Computed values

We ran r²SCAN on epsilon-titanium hydride [No. 139] ((001)-plane biaxial strain: +0.8%) and found that its lowest optical phonon at the zone centre (negative if imaginary) is 1064 cm⁻¹. We ran GGA-PBE on Al$_3$AsPSb [No. 156] (at a pressure of 6 GPa) and found that its lowest optical phonon at the zone centre (negative if imaginary) is 46.66 cm⁻¹. We ran MACE-MPA-0 (machine-learned potential) on ordered CuIn$_{0.5}$Al$_{0.5}$O$_2$ [No. 166] and found that its lowest optical phonon at the zone centre (negative if imaginary) is 50.20 cm⁻¹. We ran MACE-MPA-0+D3(BJ) (machine-learned potential) on ordered Ta$_{0.25}$Nb$_{0.75}$N [No. 25] and found that its lowest optical phonon at the zone centre (negative if imaginary) is 98.00 cm⁻¹. We ran GFN1-xTB (tight binding) on CuPt-ordered Ga$_{0.5}$Al$_{0.5}$As and found that its lowest optical phonon at the zone centre (negative if imaginary) is 43.93 cm⁻¹. When CdZn3SeTe3 [P3m1] (at 1.5 GPa) is calculated with MACE-MPA-0 (machine-learned potential), the lowest optical phonon at the zone centre (negative if imaginary) is 27.06 cm⁻¹. When CsCl-type TiZn ((001)-plane biaxial strain: -0.8%) is calculated with WC, the lowest optical phonon at the zone centre (negative if imaginary) is 234.6 cm⁻¹. When Al$_2$CuRu [No. 123] ((100)-plane biaxial strain: -3%) is calculated with GGA-PBEsol, the lowest optical phonon at the zone centre (negative if imaginary) is 155.6 cm⁻¹. When ordered Si$_{0.5}$Ge$_{0.5}$ [No. 11] ((001)-plane biaxial strain: -1%) is calculated with GFN1-xTB (tight binding), the lowest optical phonon at the zone centre (negative if imaginary) is 67.09 cm⁻¹. When Cd$_6$S$_3$Se$_2$Te [No. 157] is calculated with PET-OMAD-S (machine-learned potential), the lowest optical phonon at the zone centre (negative if imaginary) is 34.41 cm⁻¹. We ran PET-OMAD-S (machine-learned potential) on Nb$_2$P$_3$Ta [No. 139] and found that its lowest optical phonon at the zone centre (negative if imaginary) is -38.58 cm⁻¹. When R8 Si [R-3] (-0.5% uniaxial strain along [0001]) is calculated with Stillinger-Weber (force field), the lowest optical phonon at the zone centre (negative if imaginary) is 124.3 cm⁻¹. When CuTe$_2$Y [No. 156] is calculated with PET-MAD-S 1.6+D3(BJ) (machine-learned potential), the lowest optical phonon at the zone centre (negative if imaginary) is 73.23 cm⁻¹. We ran GGA-PBE on Ba$_2$O$_6$SbV [No. 38] and found that its lowest optical phonon at the zone centre (negative if imaginary) is -125.3 cm⁻¹. We ran WC on AuNaSe [No. 129] and found that its lowest optical phonon at the zone centre (negative if imaginary) is -66.95 cm⁻¹. When CdPbSTe [No. 160] is calculated with PET-OMAD-S (machine-learned potential), the lowest optical phonon at the zone centre (negative if imaginary) is 63.95 cm⁻¹. We ran MACE-MPA-0 (machine-learned potential) on Ge$_2$O$_6$SnZr [No. 225] and found that its lowest optical phonon at the zone centre (negative if imaginary) is -261.8 cm⁻¹. We ran MACE-MPA-0 (machine-learned potential) on C$_2$TaW [No. 123] and found that its lowest optical phonon at the zone centre (negative if imaginary) is 13.85 cm⁻¹. When anatase hafnium oxide ((001)-plane biaxial strain: +0.5%) is calculated with r²SCAN, the lowest optical phonon at the zone centre (negative if imaginary) is 119.2 cm⁻¹. When MoTa [No. 65] ((100)-plane biaxial strain: +2.25%) is calculated with PET-OMat-S (machine-learned potential), the lowest optical phonon at the zone centre (negative if imaginary) is 152.3 cm⁻¹. We ran MACE-MPA-0 (machine-learned potential) on BGaP$_2$ [No. 160] (+1% strain along the [0001] axis, no transverse cell relaxation) and found that its lowest optical phonon at the zone centre (negative if imaginary) is 119.5 cm⁻¹. When a two-dimensional crystal of BrGe$_2$P (under an in-plane biaxial strain of -1%) is calculated with DFT-LDA, the lowest optical phonon at the zone centre (negative if imaginary) is 40.76 cm⁻¹. When GaInS$_3$ [No. 161] (+3% (0001) biaxial strain, out-of-plane dimension fixed) is calculated with GGA-PBEsol, the lowest optical phonon at the zone centre (negative if imaginary) is 59.07 cm⁻¹. We ran Stillinger-Weber (force field) on ordered Cd$_{0.5}$Zn$_{0.5}$Se [No. 160] ((0001)-plane biaxial strain: +4.5%) and found that its lowest optical phonon at the zone centre (negative if imaginary) is 68.75 cm⁻¹. When cubic sodium bismuthide is calculated with GGA-PBEsol, the lowest optical phonon at the zone centre (negative if imaginary) is 77.58 cm⁻¹. We ran r²SCAN on AlGa$_5$N$_6$ [No. 156] ((10-10)-plane biaxial strain: -2.4%) and found that its lowest optical phonon at the zone centre (negative if imaginary) is 79.57 cm⁻¹, its mean electronic relative permittivity is 5.082 and its long-wavelength refractive index (mean over directions) is 2.254. When RuScZn$_2$ [No. 225] is calculated with SevenNet-0 (machine-learned potential), the lowest optical phonon at the zone centre (negative if imaginary) is -34.41 cm⁻¹. We ran GGA-PBEsol on vacancy-ordered double perovskite cesium tellurium chloride [No. 225] ((001)-plane biaxial strain: +2%) and found that its lowest optical phonon at the zone centre (negative if imaginary) is 31.81 cm⁻¹, its mean electronic relative permittivity is 3.313, its long-wavelength refractive index (mean over directions) is 1.820 and its birefringence (extraordinary less ordinary index) is 0.001. We ran GGA-PBEsol on KAsCO [R3m] and found that its lowest optical phonon at the zone centre (negative if imaginary) is 47.22 cm⁻¹, its mean electronic relative permittivity is 2.893, its long-wavelength refractive index (mean over directions) is 1.701 and its birefringence (extraordinary less ordinary index) is 0.315. We ran rev-vdW-DF2 on CdI2-type tin diselenide ((0001)-plane biaxial strain: +3%) and found that its lowest optical phonon at the zone centre (negative if imaginary) is 121.7 cm⁻¹. We ran LDA+U on marcasite-type iron diselenide [No. 58] ((010)-plane biaxial strain: +2%) and found that its lowest optical phonon at the zone centre (negative if imaginary) is 142.3 cm⁻¹. We ran PET-OMat-S (machine-learned potential) on VWO5 [Amm2] and found that its lowest optical phonon at the zone centre (negative if imaginary) is -438.2 cm⁻¹.